{"compound": "Sc₃InN₄", "space_group": "Cmmm", "method": "GGA-PBEsol", "theoretical band gap [eV]": 0.7}
{"compound": "NaCuH2S2", "space_group": "Pccm", "system": "-0.5% biaxial strain in the (010) plane", "method": "PBE+D3", "theoretical band gap [eV]": 1.7}
{"compound": "In₄P₂AsSb", "space_group": "Pm", "method": "GGA-PBEsol", "theoretical band gap [eV]": 0.0}
{"compound": "MoPt", "space_group": "P-3m1", "method": "TPSS", "theoretical band gap [eV]": 0.0}